P trapped at a vacancy of Al in OsAl (Pm-3m) (P next to 8 Os and 6 Al) was studied in r2SCAN meta-GGA, where its vibrational energy ħω of P in the fixed host (lowest of three modes) equals 32 meV, its vibrational energy ħω of P in the fixed host (middle of three modes) equals 32 meV and its vibrational energy ħω of P in the fixed host (highest of three modes) equals 32 meV.